- Sn$_6$V$_6$La (P6/mmm, no. 191): HSE06 hybrid DFT calculated bandgap 0.00 eV